intermetallic CrFe₄Rh in F4̄3m
functional: DFT-r2SCAN
net moment: 2.55 μB per atom

intermetallic TiTaCo₂Al₄ in Pmm2, neutral Co-on-Ta antisite defect, 32-atom simulation cell, with respect to the elemental phases
functional: DFT-r2SCAN
defect formation energy: 0.06 eV

MgZn₅S₃Te₃ in P3m1, neutral vacancy on the Zn sublattice (site 4 of 5), 36-atom supercell
functional: DFT-PBEsol
remark: doubtful: the moment doesn't fit the electron count, so bands are partly filled on this k-mesh
net spin moment of the cell: 0.518 μB
largest spin moment on one atom: 0.064 μB

Hf3Zn3N in Fd-3m, Sr substituting for Hf, 1 in 12
functional: DFT-PBEsol
substitution energy: 2.42 eV

barium iridium aluminum oxide BaIrAlO₆ in P312, (112̄0) surface, 10.1 Å thick
functional: TM
electron affinity: 5.47 eV

intermetallic CaMg₃Cu₃ in P6₃/m
functional: DFT-HSE06
theoretical band gap: 0.00 eV

strontium magnesium tin germanide Sr₂Mg₄SnGe₃ in C222, Ba replacing Sr, 1/6 substitution
functional: r²SCAN+SOC
remark: doubtful
density of states within about 0.4 eV of the Fermi level: 0.184 states/eV per atom

NiAu5In4 in C2/m
functional: DFT-r2SCAN
density of states within about 0.2 eV of the Fermi level: 0.406 states/eV per atom

titanium nickel germanide TiNi₆Ge₆ in P6/mmm
functional: DFT-PBEsol
remark: without LO-TO splitting
top optical phonon: 362 cm⁻¹

magnesium cadmium zinc oxide Mg₃Cd₃Zn₂O₈ in C2/m, neutral vacancy on the O sublattice (site 3 of 4), 32-atom simulation cell, with respect to the elemental phases
functional: r²SCAN+D3(BJ)
defect formation energy: 4.28 eV

L12 Fe₃Ge, Cd replacing Fe, 1/24 substitution
functional: DFT (LDA)
remark: doubtful: it includes the strain energy of another functional's geometry
substitution energy: 1.71 eV

strontium indium phosphide SrInP in P4/nmm, (100) surface, 10.7 Å thick
functional: TM
remark: doubtful: it includes the strain energy of another functional's geometry
surface energy: 0.84 J/m²